[a dielectric-dependent hybrid+SOC] BiScO3/PbTiO3 heterojunction on a (001) PbTiO3 substrate (remark: this method failed a lab check: barrier for electrons): electron barrier from the first layer into the second = -1.138 eV